Calculated properties

According to r2SCAN meta-GGA, the (001) surface plane of tetragonal Nb2AuSn (I4/mmm, no. 139) (a half layer of AuSn termination above 2 Nb) has a Δz of surface Sn (positive away from the slab center) of -0.07 angstrom and a Δz of surface Au (positive away from the slab center) of -0.30 angstrom.
At the r2SCAN meta-GGA level, the (10-1) surface plane of monoclinic La6Ir3Au2 (C2/m, no. 12) (La termination above 2 La) shows a Δz of surface La (positive away from the slab center) of -0.04 angstrom.
At the r2SCAN meta-GGA level, the (001) surface plane of orthorhombic HfCoSi (Pnma, no. 62) (Co termination above Si) shows a Δz of surface Co (positive away from the slab center) of -0.12 angstrom.
At the r2SCAN+rVV10 level, the (0001) surface of CaMn8S16 (P-3m1) (ending in 4 S over 4 Mn) shows a Δz of surface S (positive away from the slab center) of 0.00 angstrom.
At the r2SCAN meta-GGA level, the (001) surface plane of MoPt2-type VPt2 (Pt termination above V) shows a Δz of surface Pt (positive away from the slab center) of 0.00 angstrom.
At the r2SCAN+rVV10 level, the (10-11) surface of KGdS2 (R-3m) (ending in half a plane of K over S) shows a Δz of surface K (positive away from the slab center) of 0.06 angstrom.
According to r2SCAN meta-GGA, the (0001) surface plane of rhombohedral Li8PtO6 (R-3, no. 148) (3 Li termination above 3 O) has a Δz of surface Li (positive away from the slab center) of -0.03 angstrom.
According to r2SCAN+rVV10, the (110) surface of SeO2 (P42/mbc) (ending in half a plane of O over Se) has a Δz of surface O (positive away from the slab center) of -0.18 angstrom.